Computed values

At the G0W0 with spin-orbit coupling level, ordered In0.5Ga1.5O3 (Cm, No. 8) shows a theoretical energy gap of 3.9 eV. Experiment gives In0.5Ga1.5O3 (alloy) a band gap of 4.55 eV (film).
At the hybrid DFT (HSE06) level, eulytine-type Bi4Ge3O12 shows a theoretical energy gap of 5.0 eV. Experiment gives it a band gap of 4.1 eV (eulytite, 298 K, approximate value).